DFT results

CaSb₂F₁₂, neutral fluorine monovacancy (VF) (site 1 of 6) in a sheet, 30-atom supercell by HISS -> calculated largest Eg near the Fermi energy 3.287 eV, calculated HOMO-LUMO energy gap ΔEHL 2.896 eV, net μ_spin per cell 1 μ_B, maximum spin magnetic moment on a single atom 0.164 μ_B
Al₂AsN (No. 8) by SG4 -> effective mass of electrons 0.19 m_e
YRhPdIn (F-43m), (110) surface, 9.4 Å film by HISS -> N(E) within ~0.2 eV of EF 0.434 states/eV per atom
Mg₆SSe₅ (No. 12), (010)-oriented surface, 17.2 Å slab by PBEsol -> specific surface energy 0.80 J/m²
CoCu₆ (No. 166) by PBEsol -> N(E) within ~0.4 eV of EF 0.509 states/eV per atom, spin polarisation in the vicinity of the Fermi level -35.88 %, maximum spin magnetic moment on a single atom 1.542 μ_B
V₃AgS₆ (No. 148), (112̄0)-oriented surface, 5.5 Å slab by r2SCAN -> ionisation energy 5.54 eV
Sr2ZrO4 (Pbam), S substituting for O (5-fold site), 1 in 16 by HSE06 -> lattice parameter a 6.059 Å, unit-cell parameter b 10.64 Å, lattice parameter c 3.393 Å, avg. dopant–NN distance 2.518 Å, relative change in volume per atom 4.744 %
Ag₃SiTe₄ (No. 121) by MACE-MPA-0 (machine-learned potential) (remark: without LO-TO splitting) -> ω_max(Γ) 301 cm⁻¹
MnFeCo₂ (No. 119), nickel at the cobalt position (NiCo) (site 2 of 2), 25% Ni doping by PBEsol+DMFT -> largest paramagnetic-state d-shell local moment at long times 1.740 μ_B, max. instantaneous d moment 2.615 μ_B
Ti8Si (I4/mmm) by PBEsol (remark: without LO-TO splitting) -> ω_max(Γ) 316 cm⁻¹
HfPtNi₄ (No. 216), cobalt at the platinum position (CoPt), substitution level 1/4 by AM05 (remark: doubtful: it includes the strain energy of another functional's geometry) -> substitution energy E_sub 1.92 eV
NbVMn₂, film with its surfaces parallel to the (110) planes, ca. 10 Å thick, outermost manganese exchanged for cobalt by HSE06 -> calculated band-gap energy 0.00 eV
AgCu₂VSe₄ (No. 111), neutral silver-on-vanadium antisite defect (Ag_V), 32-atom supercell by HSE06 -> calculated largest Eg near the Fermi energy 0.899 eV, calculated HOMO-LUMO energy gap ΔEHL 0.000 eV, net μ_spin per cell 4 μ_B, maximum spin magnetic moment on a single atom 0.407 μ_B
La8Al2Ge (C2/m) by HSEsol -> N(E) within ~0.4 eV of EF 0.802 states/eV per atom
Sc₆Sb₅Te (No. 12), (010)-oriented surface, 6.2 Å slab by PBEsol -> N(E) within ~0.2 eV of EF 0.625 states/eV per atom
Na3H2I, (100) film, about 9 Å thick (on the ordered crystal's own axes), with K for the outermost Na by HISS -> ionisation energy 4.91 eV
CaMg2MnSe4 (Fmmm), neutral Ca vacancy, 32-atom cell by r2SCAN -> mean radial displacement of the defect's first coordination shell (positive outward) -0.014 Å, greatest distance moved by any host atom 0.400 Å
Rh3Cu (R-3m) by MACE-MPA-0 (machine-learned potential) -> mean atomic volume 13.8 Å^3/atom
MoPt₆Pd (No. 123), neutral molybdenum monovacancy (VMo), 32-atom simulation cell, with respect to the elemental phases by r2SCAN+SOC (remark: doubtful: it includes the strain energy of another functional's geometry) -> formation energy E_f 1.53 eV
Ti4Nb3 (I4/mmm) by PBEsol -> mean atomic volume 16.9 Å^3/atom
Ag2Al (Cm), (010) surface, 8.7 Å film by HISS -> WF 4.21 eV
MgSnSi₂O₆ (No. 146), 2D slab, 1-layer slab by HSE06+D3 (remark: doubtful) -> orientationally averaged effective hole mass (harmonic average) 6.407 m_e
Fe₂CoNi (No. 160), (112̄0)-oriented surface, 3.7 Å slab by HSE06 (remark: doubtful: it includes the strain energy of another functional's geometry) -> specific surface energy 1.81 J/m²
Co2Pt, (110) film, about 7 Å thick ({100} on the underlying cubic axes), with Rh for the outermost Co by r2SCAN -> N(E) within ~0.2 eV of EF 0.942 states/eV per atom, spin polarisation in the vicinity of the Fermi level -40.80 %, maximum spin magnetic moment on a single atom 2.145 μ_B